First-principles data

formula	system	theory	remark	result
a-InGaZnO (In:Ga:Zn = 3:1:1)	In atom (neighbours O at 2.08, 2.13, 2.19 and 2.20 Å; nearest metal Ga at 3.05 Å; 1.87 Å from the defect) with the most spin in its sphere at an O vacancy holding one H (charge 0; as H on metal; the missing O was bonded to 2 In and 1 Zn; nearest metals In at 1.9 Å, Zn at 2.0 Å, In at 2.5 Å, Ga at 3.3 Å and In at 3.5 Å)	LAK on r²SCAN geometries	not checked against measurements; a learned potential made the glass; it may ionize in a larger cell; the isotropic part lacks core polarization; this form is never the stable one in HSE06	Fermi contact term for ¹¹⁵In 3758 MHz; smallest-magnitude principal value of the ¹¹⁵In hyperfine tensor 3653 MHz; principal hyperfine parameter A_ii of ¹¹⁵In (second largest in magnitude) 3655 MHz; A_max(¹¹⁵In) (hyperfine principal value of largest magnitude) 3967 MHz
interstitial N at the 52.2° Σ75 asymmetric GB in bcc Mo with (3 4̄ 0)/(2 1̄1 10) planes	site ranked 133 of 147 from the most stable by a learned potential, 0.67 solute atoms per nm²	DFT (PBEsol)	not checked against measurements	solute energy relative to that at its most favourable site in bulk Mo (negative values indicate a segregation tendency) -0.05 eV
w-AlN	C at the N position next to Ga at the Al position, charge 0, spin 1/2, about C1 symmetry, nucleus: N with 4 Al at 1.89 to 1.91 Å, 3.11 Å from the atom with the most spin	r²SCAN on HSE06 geometries	in a test radical the isotropic part was over 25% off the all-electron value	a_iso(¹⁴N) 6.55 MHz; axial part b of the ¹⁴N hyperfine interaction (A∥ = a_iso + 2b) 2.88 MHz
freestanding (110)-oriented HfO₂ thin film 8 cation layers thick, cut from the ferroelectric orthorhombic Pca2_1 phase	polar axis c, with 3 × (O replaced by NH) on each face per 36 Å² cell	one-shot HSE06 on r²SCAN+rVV10 orbitals and geometries	not checked against measurements; sensitive to the arrangement of H	ΔIP vs. bare film (bulk VBM reference, mean of both surfaces) -0.03 eV